## gaseous Pb(C4H10NS)2 (C4H10NS has SMILES CN(C)CC[S-]), from the P212121 polymorph, 4 formula units per primitive cell
rev-vdW-DF2 results
dipole moment: 2.36 D
lowest harmonic vibrational wavenumber: 40 cm⁻¹
Pb-S bond length (avg.): 2.642 Å
Pb-N bond length (avg.): 2.722 Å

## vitreous Ga2O3, reaction Ga-O + HF → Ga-F + H-O of one molecule with one Ga-O bond, for one representative 1.9 Å Ga–O bond, attacked Ga coordinated by 4 O, leaving O by 3 Ga, at 101° and 137° to the breaking bond
r2SCAN+rVV10 results
remark: this method missed its lab check on reaction energies; a learned potential made the glass; other bonds change too; the search is unsure in glasses with a metal; the molecule falls apart with no barrier; includes a lasting rearrangement of the glass
ΔG_rxn (25 °C, each gas at 1 bar): 0.21 eV
ΔG_rxn (400 °C, each gas at 1 bar): 0.82 eV
ΔG_rxn (900 °C, each gas at 1 bar): 1.61 eV

## atomic N adsorbed on InP(100)-(2×2), ending in P dimers with one H each, coverage 0.72 per nm², reacted: NH (with H from the surface, on In and P)
RPBE-D3//r2SCAN+rVV10 results
remark: not checked against measurements; other products may be lower
reactive adsorption energy from the gas (negative if exothermic): -4.17 eV

## monoclinic HfO2 (P21/c), Ba on Hf's site next to C on O's site, charge +1, spin 1/2, on the O site with 3 Hf at a mean 2.08 Å, about C1 symmetry, nucleus: O with 1 C at 1.40 Å and 3 Hf at 2.23 to 2.40 Å, 1.4 Å from the atom with the most spin
DFT-HSE06 results
remark: this charge is never the stable one
isotropic ¹⁷O hyperfine constant A_iso: -17.9 MHz
uniaxial hyperfine constant b of the oxygen-17 nucleus (A∥ = a + 2b): -17.9 MHz
¹⁷O CQ: -6.73 MHz
η: 0.38
spin-up minus spin-down electron count in the atom's Voronoi cell: 0.101 electrons
local s-channel spin population (PAW-sphere projection): 0.002 electrons

## wurtzite GaN, Mn–Ge complex (MnGa–GeGa), charge 0, spin 5/2, about C1 symmetry, nucleus: N with 1 Ge at 1.83 Å, 2 Ga at 1.94 to 1.95 Å and 1 Mn at 2.11 Å, 2.11 Å from the atom with the most spin
DFT-HSE06 results
integrated p spin density inside the atomic PAW sphere: 0.013 electrons

## a-In-Ga-O (cation ratio In:Ga = 1:5), O atom (neighbours Ga at 1.94 Å (which has 3 O), Ga at 1.94 Å (5 O), In at 2.12 Å (6 O); 3.54 Å from the defect) at an O vacancy (charge 0; the missing O was bonded to 3 Ga; nearest metals Ga at 1.9 Å, Ga at 2.2 Å, Ga at 2.4 Å, Ga at 2.6 Å and Ga at 3.9 Å), 1 eV broadening applied, energy calibrant: measured ZnO peak
LAK with a full core hole on r2SCAN geometries results
remark: such values missed their lab check; a learned potential made the glass
O K-edge onset energy (σ = 0.25 Mb): 531.60 eV
O K-edge XAS intensity-weighted average energy (IWAE, 528–548 eV): 538.63 eV
O K-edge XAS peak position (1st of 3 peaks): 533.4 eV
O K-edge absorption peak energy (2nd of 3 peaks): 537.0 eV
O K-edge absorption peak energy (3rd of 3 peaks): 539.6 eV

## alpha-Al2O3 (R-3c), interstitial Ta, net spin 2 μB at charge +1 and 1 μB at charge 0
DFT-HSE06 results
(+1/0) donor level above the valence band: 6.98 eV
(+1/0) donor level below the conduction band: 1.13 eV

## reaction Ru(chd)(CO)3* → Ru(cyclo[CH2CHCHCHCHCH])(CO)3* + H* on Al-terminated RuAl(100) precovered with 16.1 H per nm², 1.61 nm² cell, chd: 1,3-cyclohexadiene
harmonic transition-state theory on RPBE//rev-vdW-DF2 results
remark: any barrier to entering the layer is left out; may be too fast, as any rise to the separated fragments isn't counted
log10(reaction probability per collision from the gas) at 300 °C, site blocking by the layer ignored: -16.4

## acetolysis of the Si-N bond of the silicon nitride cluster model Si(NHSiH3)2(OH)-NHSiH3 by acetic acid in aqueous solution, 3 extra explicit H2O, [etchant] = 1 M, associative pathway
r2SCAN-D4/SMD//B3LYP-D4 results
remark: this method missed its lab check; the change with temperature is unreliable; ωB97M-V's Si-N barriers are far below those from measured etch rates
log10 of the reaction rate per bond in 1/s from the Eyring equation at 80 °C with 1 M etchant: 3.8

## zinc-blende GaAs (F-43m), Au on Ga's site, charge 0, spin 1, about C3v symmetry, nucleus: Ga with 4 As at 2.45 to 2.47 Å, 3.99 Å from the atom with the most spin, mean of 6 alike
DD-PBE0 on HSE06 geometries results
remark: the ground state is unsure; sensitive to the k-mesh; the isotropic part lacks core polarization
gallium-69 contact hyperfine constant: -3.09 MHz
b(⁶⁹Ga) (axial hf term, A∥ = a + 2b): 2.68 MHz

## a 6-atom Bi cluster on bare β-Mo2N(001), lowest form found, unreacted with the surface
r2SCAN+rVV10 results
remark: this method missed its lab check; a larger cell may hold a lower, longer shape; the slab's magnetism may be an artefact
binding energy per atom relative to isolated adatoms (positive = bound): -0.40 eV
detachment energy of one atom to an isolated adatom: -0.33 eV
binding energy per atom relative to free atoms (positive = bound): 3.78 eV
energy cost of dividing into two surface-bound clusters with 4 and 2 atoms: 0.74 eV
energy cost of dividing into two surface-bound clusters with 3 and 3 atoms: 0.46 eV

## homogeneous gas-phase protolytic reaction between SiBr3OCH3 and CH3OH producing SiBr2(OCH3)2 and HBr
transition-state theory with Eckart tunneling on PBE0-D3(BJ)//ωB97X-D3(BJ) results
remark: the same calculation in ωB97M-V missed its lab check on rates
base-10 logarithm of the limiting high-pressure rate constant k∞ in cm³ molecule⁻¹ s⁻¹ at 100 °C: -22.6
base-10 logarithm of the limiting high-pressure rate constant k∞ in cm³ molecule⁻¹ s⁻¹ at 200 °C: -21.0
base-10 logarithm of the limiting high-pressure rate constant k∞ in cm³ molecule⁻¹ s⁻¹ at 300 °C: -20.0
base-10 logarithm of the limiting high-pressure rate constant k∞ in cm³ molecule⁻¹ s⁻¹ at 400 °C: -19.2

## 4H-SiC, Cl–C complex (ClC–CSi), 4H polytype, charge 0, spin 1/2, on the hexagonal site of C and the quasi-cubic site of Si, about Cs symmetry, nucleus: Si with 4 C at 1.88 to 1.91 Å and 1 Si at 2.65 Å, 2.65 Å from the atom with the most spin, mean of 2 alike
r2SCAN on HSE06 geometries results
spin-up minus spin-down electron count in the atom's Voronoi cell: 0.055 electrons

## clean TiC(100) surface with an adsorbed Ni_2 cluster, lowest-energy flat-lying configuration
r2SCAN+rVV10 results
d_min(Ni-Ni) in the cluster: 2.33 Å
shortest bond length to surface C: 1.76 Å
Σq_Bader over the cluster atoms: -0.05 e
sum of the Hirshfeld spin moments of the cluster atoms: 0.4 μ_B
E_adh, frozen free-cluster reference (positive = bound): 5.22 eV

## an adatom of Au on free-standing monolayer TiS3
r2SCAN+rVV10 results
remark: depends on the cell's size; a carrier spreads over the cell; not checked against measurements
neutral defect formation energy referenced to fcc Au: 2.04 eV

## B-Nb2O5, Pt-for-Nb substitution (PtNb)
G0W0@r2SCAN + r2SCAN relaxation energies results
remark: spin-orbit coupling matters here, and is left out; less sure for a partly filled d or f shell; the host's gap is unsure; not converged with the cell's size; not checked against measurements
(0/−1) acceptor level above the valence band: 1.30 eV

## a-InGaZnO4 (cooling rate 3 K/ps), Ga atom (bonded to 5 O; 3.91 Å from the defect) at an O vacancy with one H 2.2 Å away (charge -1; as H on metal; the missing O was bonded to 1 In, 1 Ga and 2 Zn; the metals nearest to the vacant site are Ga at 1.7 Å, Zn at 1.8 Å, Zn at 2.3 Å, In at 2.4 Å and Zn at 2.9 Å)
DFT-r2SCAN results
remark: not checked against measurements; a learned potential made the glass; metals trap two of the electrons, and in HSE06 such forms are almost never as stable as charge +1; without the cell's charged background, about 0.2 eV higher per unit of positive charge; with the core hole its sign may differ
initial-state contribution to the Ga 1s binding energy shift from the average over Ga atoms in the defect-free film: -0.15 eV
initial-state ΔBE(Ga 1s) vs. the same atom without the defect: -0.07 eV

## Hf(NMe2)4 adsorbed on bare tetragonal W2N(001), of the β-Mo2N type, 0.68 intact molecules per nm²
vdW-DF2 results
remark: the same calculation in r2SCAN+rVV10 missed its lab check; the surface is metastable, as it has a lower form
adsorption energy E_ads (negative = exothermic): -2.84 eV

## 4-layer stack of WSi2N4 in AbBcBbA CaAbAaC AbBcBbA BcCaCcB stacking, stacking sequence read from the bottom up, capital letters denote anions
optB86b-vdW results
remark: not checked against measurements
vacuum-aligned VBM (upper-side vacuum): -5.001 eV
conduction band minimum relative to the top vacuum level: -3.233 eV

## α-cristobalite SiO2(101) surface with 4.9 single silanol groups per nm², surface O atom (bonded to Si, and to Si of the adsorbate; 0.3 Å below the adsorbate-free surface's top heavy atom) beside the adsorbed product of the step O-SiHMe2* + O3 → O-SiMe2(OOOH)* (earlier: SiH2Me2 binds at O-H and loses H as H2), adsorption density 0.61 nm⁻²
r2SCAN+rVV10 results
remark: the product may have lower forms
bond length d(O-Si): 1.61 Å
substrate–adsorbate bond distance d(O–Si): 1.65 Å

## O interstitial near the amorphous Al2O3/amorphous InGaZn4O7 interface, 0.1 Å inside a-Al2O3 from interface 1, coordinated by 2 O (q = +2) or by 2 Al and 3 Zn (q = -2)
DFT-r2SCAN results
remark: one site in one model; the defect moves or rebonds away from this site; not converged with the cell's size; its depth differs with its charge; the same calculation in HSE06 missed its lab check
disproportionation energy U_eff for 2 D^q → D^(q+1) + D^(q−1), q = 0: 0.13 eV

## (111)-oriented germanium in which every top surface atom carries one H atom, etch step (*Ge)GeH2F + HF(g) → *GeH + GeH2F2(g) (HF breaking the last Ge-Ge back bond), simulation cell of 1.25 nm²
RPBE//r2SCAN+rVV10 results
remark: r2SCAN+rVV10 missed its lab check on barriers
Ea (from the adsorbed state): 1.77 eV
ΔE‡ measured from the separated reactants: 1.63 eV
backward barrier from the surface-bound products: 1.73 eV

## monoclinic ZrO2 (P21/c), Au on Zr's site, charge +2, spin 1/2, about C1 symmetry, nucleus: O with 3 Zr at 2.17 to 2.24 Å, with the most spin
DFT-HSE06 results
integrated p spin density inside the atomic PAW sphere: 0.660 electrons

## bare Si(100), with buckled dimers (p(2×2)), N atom (in C6H18N3Ti; bonded to 2 C and Ti; one of 2 alike) of the adsorbed product of the step Ti(NMe2)4 → Ti(NMe2)3* + NMe2*, coverage 0.85 per nm²
r2SCAN+rVV10 results
remark: the product may have lower forms
smallest bond length d(N–C): 1.44 Å
longest N–C bond: 1.45 Å
bond length d(N-Ti): 1.88 Å
perpendicular height above the outermost heavy atom of the adsorbate-free substrate: 3.2 Å

## β-Ga2O3 (C2/m) containing Se_O defects at 6.3×10²⁰ cm⁻³ (1.11% of all O sites), periodic array of neutral dopants, site next to 3 Ga (1 tetrahedral), undoped r2SCAN lattice, no SOC
LAK on r2SCAN geometries results
remark: not checked against measurements
doping-induced valence band edge shift (aligned at the host cores): -0.052 eV
VBM spectral weight: 81 %
projection of the VBM state onto Se: 0.9 %
conduction-band shift ΔEc relative to the undoped crystal, aligned at the host cores: 0.065 eV
spectral weight retained by the conduction band edge: 98 %
Se share of the CB edge: 0.7 %

## CCHCHCHCCHCHC on Rh(111) with 6.0 preadsorbed O atoms per nm², in-plane cell area 1.01 nm²
rev-vdW-DF2 results
remark: this method missed its lab check on clean surfaces; the layer rearranges into a higher form than its reference, and a lower one may exist
ΔΔE_ads vs. clean surface (positive = weaker binding): 1.70 eV

## reaction Ni(CH2CHCH2)2* → Ni(CH2CHCH2)* + CH2CHCH2* on Ni-terminated δ-Ni2Si(100) (axes b < a < c) precovered with 2.9 N(CH3)2 per nm², in-plane cell area 1.05 nm²
r2SCAN+rVV10//rev-vdW-DF2 results
remark: the same calculation in rev-vdW-DF2 missed its lab check on clean surfaces' barriers; the layer rearranges into a higher form than its reference, and a lower one may exist; DFT didn't follow the whole path
transition-state energy relative to the gas-phase reactant: -1.50 eV

## cleavage of the Si-N bond in Si(NH2)2(OH)-NHSiH3, a cluster model of silicon nitride, by NH2OH via its O atom, in water, 3 extra explicit H2O, [etchant] = 1 M, associative pathway
PBE0-D3(BJ)/SMD//B3LYP-D4 results
remark: this method missed its lab check
free energy of adduct intermediate IM3 with respect to the isolated reactants at 25 °C: 43.6 kJ/mol

## CH3OH on C2H5/Ru(0001) at a precoverage of 5.9 C2H5/nm², in-plane cell area 1.02 nm²
rev-vdW-DF2 results
r(C–H) within the adsorbate: 1.10 Å
r(C–O) within the adsorbate: 1.43 Å
r(O–H) within the adsorbate: 0.97 Å

## HfF4(-111) surface, reaction Hf* + 4 F* + 2 CH4(g) → Hf vacancy + HfF2(CH3)2(g) + 2 HF(g) at a top Hf atom (originally bonded to 6 F), surface area of 1.78 nm² per cell
ωB97M-V//r2SCAN+rVV10 results
remark: r2SCAN+rVV10 missed its lab check on which materials etch
energy of the overall reaction per atom removed: 7.51 eV

## MnCl2(10-14) surface, top Mn atom (originally bonded to 5 Cl) carrying 1 NMe3, surface area of 1.58 nm² per cell
r2SCAN+rVV10 results
Bader charge of the Mn atom: 1.43 e
total Bader charge of the ligands: 0.08 e
displacement of the Mn atom away from the surface: 0.48 Å
length of the shortest bond between Mn and a surface atom: 2.48 Å
no. of Mn-surface bonds left: 5

## Si3N4(0001) (β phase, NH2: 6.0 nm⁻², NH: 6.0 nm⁻²), Ru atom (in a molecule with no bond to the surface; bonded to 10 C) of intact adsorbed Ru(EtCp)2, adsorption density 0.67 nm⁻²
PBEsol ΔSCF on r2SCAN+rVV10 geometries results
remark: not checked against measurements; less sure for a transition metal in a compound
core-level Ru 3d5/2 binding-energy shift (relative to Ru bonded to 10 C in gaseous Ru(EtCp)2): -0.80 eV